Crystal & Space group & Case & Functional & Remark & Result & experiment \\
\hline
RuO(OH)(a) → RuO(a) + OH(a) on the ruthenium (10$\bar{1}$5) surface & - & - & harmonic transition-state theory on rev-vdW-DF2 & this method missed its lab check on barriers; the barrier may be too low, as DFT didn't follow the whole path & log10 of the forward rate constant in s⁻¹ (200 °C) 9.7; log10 of the forward rate constant in s⁻¹ (300 °C) 10.3; log10 of the forward rate constant in s⁻¹ (400 °C) 10.6; log10 of the backward rate constant in s⁻¹ (300 °C, per site at unit coverages) 6.1 & - \\
atomic O adlayer on Al/Co-terminated CoAl(110) & - & surface cell area 0.91 nm² & RPBE//rev-vdW-DF2 & not checked against measurements; may include the slab's own magnetism & mean formation energy per adsorbate (11.0 per nm², against O2(g)) -2.77 eV & - \\
bare Ru(0001) vs. a-SiO$_2$ (4.1 OH/nm²) & - & initial uptake of (1-ethyl-1,4-cyclohexadiene)(ethylbenzene)ruthenium after the inhibitor 3-hexyne (100 Pa; a full layer wherever it stays), P$_{prec}$ = 10 Pa & transition-state theory on optB88-vdW//r2SCAN+rVV10 (no better than guessing on published processes) & r2SCAN+rVV10 missed its lab check on sticking probabilities; first steps on ideal surfaces, not a film's selectivity; one patch of a glass that a learned potential made; the reference surface relaxed to a lower form; the slab has a lower form; this approach missed its lab check on selectivity; uptake on Ru(0001) is rough; uptake on SiO2 is rough & log10 of the uptake rate on Ru(0001) over that on SiO2 (150 °C) -87.8 & - \\
hydroxylated ($\bar{1}$11) surface of monoclinic HfO$_2$ with 2.3 terminal and 2.3 bridging OH groups per nm² & - & surface Hf atom (bonded to 5 O, and to O of the adsorbate; 1.5 Å below the adsorbate-free surface's top heavy atom) beside intact adsorbed MeCHO, surface coverage 0.76 nm⁻² & r2SCAN+rVV10 & a bond of the surface opens & shortest bond length Hf-O 2.07 Å; longest bond length Hf-O 2.15 Å; bond length Hf-O (to the adsorbate) 2.03 Å & - \\
CoSn-type InNi & - & - & PBEsol & - & lattice constant a 5.1931 Å; lattice constant c 4.3103 Å & a = 5.25 Å (CoSn type (B35)) \\
monocation [Ga(H$_3$SiO$_4$)$_2$(H$_2$O)$_4$]⁺ in water solution & - & octahedral, singlet, ligand bound by 2 O, protonated at O ×6; ligand, in any protonation state: silicate & ωB97M-V/SMD//B3LYP-D4 with no outer waters & - & Wiberg bond order from Ga to the ligand's O 0.56; lowest Wiberg bond order from Ga to water 0.34; highest Wiberg bond order from Ga to water 0.35 & - \\
wurtzite GaN alloyed with Y at 8.33% of the cation sites & - & (0001) epitaxial film, biaxial strain of -3%, alloy modelled by one Ga$_{44}$Y$_4$N$_{48}$ SQS, spatially uniform P reversal passing through hexagonal BN-like layers & PBEsol & not checked against measurements & switching barrier 584.0 meV per formula unit; energy of the reversed state relative to the start, with the dopants left in place 0.2 meV per formula unit & - \\
Al(CH3)2ClI(ads) + TiI3(ads) → Ti(CH3)I3(ads) + Al(CH3)ClI(ads) on Al-terminated γ-TiAl(110) & - & - & harmonic transition-state theory on r2SCAN+rVV10//rev-vdW-DF2 & the same calculation in rev-vdW-DF2 missed its lab check on barriers; the saddle is only one stage's, and another may be higher; the barrier may be too low, as DFT didn't follow the whole path; DFT didn't follow the whole path; the slab's lower magnetic state isn't used & log10 of the forward rate constant in s⁻¹ (200 °C, per site at unit coverages) 2.8; log10 of the forward rate constant in s⁻¹ (300 °C, per site at unit coverages) 4.4; log10 of the forward rate constant in s⁻¹ (400 °C, per site at unit coverages) 5.5; log10 of the backward rate constant in s⁻¹ (300 °C, per site at unit coverages) 1.1 & - \\
β-gallium(III) oxide & #12 & Mo at an interstitial site & r2SCAN with HSE06 band edges & a lower state may be missing; less sure for a partly filled d or f shell; an unsure finite-size correction; the host's gap may be too narrow & transition level above valence band (+6/+5) 0.99 eV; transition level below conduction band (+6/+5) 3.21 eV; transition level above valence band (+5/+4) 1.43 eV; transition level below conduction band (+5/+4) 2.76 eV & - \\
atomic H adsorbed on Mo(110) precovered with 8.0 Cl per nm² & - & 1.12 nm² cell & rev-vdW-DF2 & - & net Bader charge on the adsorbate -0.41 e; work function change on adsorption 0.07 eV; highest harmonic wavenumber of the adsorbate 1277 cm-1 & - \\
rutile germania & #136 & O vacancy paired with O-site N, charge +2, spin 1/2, about C2v symmetry, nucleus: O with 3 Ge at 1.87 to 1.93 Å, 2.77 Å from the atom with the most spin, mean of 4 alike & HSE06 & - & isotropic ¹⁷O hyperfine coupling a -0.66 MHz; axial ¹⁷O hyperfine coupling b (A∥ = a + 2b) -1.74 MHz; quadrupole coupling eQVzz/h of ¹⁷O 7.62 MHz; field-gradient asymmetry η 0.04; net spin on the atom (in its Voronoi cell) 0.007 electrons; net p spin on the atom (in its PAW sphere) 0.006 electrons & - \\
gaseous AlF(NH2) & - & name: amidofluoroaluminium & binary-encounter-Bethe (BEB) theory on Hartree-Fock orbitals with an ωB97M-V threshold & not checked against measurements & electron-impact ionization rate coefficient (Maxwellian electrons, kT = 2 eV) 3e-16 m³/s; electron-impact ionization rate coefficient (Maxwellian electrons, kT = 3 eV) 1.8e-15 m³/s; electron-impact ionization rate coefficient (Maxwellian electrons, kT = 5 eV) 9.7e-15 m³/s; electron-impact ionization rate coefficient (Maxwellian electrons, kT = 10 eV) 4.5e-14 m³/s & - \\
Cp adlayer on Si-terminated Mo$_3$Si(110) & - & surface cell area 1.35 nm² & RPBE//rev-vdW-DF2 & not checked against measurements & mean formation energy per adsorbate (0.7 per nm², against CH4(g) and H2(g)) 6.61 eV; mean formation energy per adsorbate (1.5 per nm², against CH4(g) and H2(g)) 6.63 eV; mean formation energy per adsorbate (2.2 per nm², against CH4(g) and H2(g)) 6.78 eV; mean formation energy per adsorbate (3.0 per nm², against CH4(g) and H2(g)) 6.79 eV; mean formation energy per adsorbate (3.7 per nm², against CH4(g) and H2(g)) 7.15 eV; mean formation energy per adsorbate (4.4 per nm², against CH4(g) and H2(g)) 7.44 eV & - \\
TaHCp2 adsorbed on Si-terminated TaSi2(10-12) & - & - & r2SCAN+rVV10//rev-vdW-DF2 & the same calculation in rev-vdW-DF2 missed its lab check & formation energy (against Ta(s), CH4(g) and H2(g)) 10.53 eV & - \\
α-quartz silica & - & Pt at an interstitial site, charge +1, spin 1/2, about C2 symmetry, nucleus: O with 2 Si at 1.61 to 1.62 Å, 3.28 Å from the atom with the most spin, mean of 2 alike & HSE06 & - & principal ¹⁷O hyperfine value (smallest in size) -0.36 MHz; principal ¹⁷O hyperfine value (middle in size) -0.41 MHz; principal ¹⁷O hyperfine value (largest in size) -1.88 MHz; core-polarization part of the isotropic ¹⁷O hyperfine coupling 0.19 MHz & - \\
Ni adatom on the Si-terminated NiSi(101) surface (MnP structure) & - & lowest-energy displacement pattern found for the top atoms in the termination's own unit cell & PBEsol + transition-state theory with r2SCAN vibrations & the same calculation in r2SCAN missed its lab check on pure metals' adatoms; may depend on the cell's size; this form of the face wouldn't be stable in equilibrium & log10 of the defect's own diffusion coefficient in cm²/s at 300 °C (across [010]) -13.8 & - \\
surface decomposition of Al(C$_2$H$_5$)* to Al* + C$_2$H$_5$* on the mixed Al/Sc termination of Al$_3$Sc(111) & - & - & harmonic transition-state theory on RPBE//rev-vdW-DF2 & - & log10 of the forward rate constant in s⁻¹ (200 °C) -1.1; log10 of the forward rate constant in s⁻¹ (300 °C) 1.4; log10 of the forward rate constant in s⁻¹ (400 °C) 3.2; log10 of the backward rate constant in s⁻¹ (300 °C, per site at unit coverages) 7.3 & - \\
2H-tungsten disulfide & - & S-site Cl, each chemical potential set to the energy per atom of the pure element & r2SCAN+rVV10 with HSE06 band edges & not checked against measurements & formation energy with Fermi level in mid gap 1.17 eV; most stable charge with Fermi level in mid gap 1 e & - \\
Langmuir–Hinshelwood step cyclo[CCH(O)CH$_2$CH$_2$CCHCH$_2$CH$_2$](a) + O(a) → cyclo[CCH(O)CH$_2$CH$_2$CCHCH$_2$CH](a) + OH(a) over Rh(211) & - & - & r2SCAN+rVV10//rev-vdW-DF2 & not checked against measurements; the slab's lower magnetic state isn't used & reaction energy (each species adsorbed separately) -0.69 eV & - \\
acid hydrolysis of the Si–O bond in Si(OH)$_3$-OZr(OH)$_3$ (zirconium silicate cluster model) with H$_3$O⁺ in aqueous solution & - & plus 3 explicit H2O, etchant conc. 1 M, proceeding associatively & ωB97M-V/C-PCM//B3LYP-D4 & this method missed its lab check; the metal has fewer neighbors than in many solids, so may react far more easily than its film; the metal may hold too few waters; forms with a further bridge, which can be much lower, were left out & Gibbs energy barrier at 25 °C (largest rise from the reactants or any minimum reached first) 77.7 kJ/mol; log10 of the Eyring rate per bond in s⁻¹ (25 °C, 1 mol/L of etchant) -0.8 & - \\
NiAl & Pm-3m & free-standing 3.04 nm thick (110) film, 15 atomic layers, with 8.6 N atoms/nm² adsorbed in an ordered layer on the top face & r2SCAN & the adsorbed layer is unstable against desorbing as molecules & height of N above the film's highest atom 0.62 Å; shortest distance from adsorbed N to Al 1.78 Å; shortest distance from adsorbed N to Ni 1.79 Å & - \\
dissociation of gaseous SnF$_2$(OH)$_2$ into SnF$_2$(OH) and OH & - & - & B2GP-PLYP-D3(BJ)//ωB97X-D3(BJ) & not checked against measurements & bond dissociation energy at 0 K 3.67 eV & - \\
clean W(110) surface & - & reaction [C4H3N]H* + HfCl4 → [C4H3N]HfCl3* + HCl at a full inhibitor layer of pyrrole (bound by pyrrole → C4H4N* + ½ H2; 4.7 per nm²), 1.48 nm² supercell, gas pressure 10 Pa & transition-state theory on r2SCAN+rVV10 & not checked against measurements; with estimated vibrations & Arrhenius activation energy of the reaction from the adsorbed state (250 °C) 0.94 eV; log10 of the prefactor of the reaction from the adsorbed state in s⁻¹ (250 °C) 11.3; log10 of the rate constant of the reaction from the adsorbed state in s⁻¹ (250 °C) 2.2; log10 of the reaction probability per collision (250 °C) -9.1 & - \\
wurtzite zinc oxide & - & H at an interstitial site paired with O-site S, charge +1, Cs symmetry, atom: the defect's H, with 1 O as neighbours & r2SCAN & further local modes may be missing & on-site force constant (stiffest axis, with all other atoms held) 42.2 eV/Å²; on-site force constant (middle axis, with all other atoms held) 2.68 eV/Å²; on-site force constant (softest axis, with all other atoms held) 1.83 eV/Å²; harmonic zero-point energy with H less that with D 87 meV & - \\